First-principles data

Compound & Case & Functional & Remark & C_Q (e²qQ/h) of ⁷¹Ga [MHz] \\
\hline
amorphous InGaZnO4 of low density (4.75 g/cm³) & Ga atom (bonded to 4 O at 1.84 to 1.90 Å), defect-free, quenched sample 2 & HSE06 on r2SCAN geometries & such values missed their lab check; a learned potential made the glass & 15.6 \\
amorphous Ga2O3 & Ga atom (bonded to 4 O; 3.66 Å from the defect) at an O vacancy holding one H (charge -1; as H on metal; the missing O was bonded to 3 Ga; nearest metals Ga at 1.5 Å, Ga at 1.7 Å, Ga at 2.2 Å, Ga at 2.9 Å and Ga at 3.4 Å) & LAK on r2SCAN geometries & such values missed their lab check; a learned potential made the glass; metals trap two of the electrons, and in HSE06 such forms are almost never as stable as charge +1; includes a lasting rearrangement of the glass & -11.5 \\